formula & space group & functional & volume per atom [A^3/atom] \\
\hline
Zn3In2F8 & C2/m, monoclinic & r²SCAN+rVV10 & 16 \\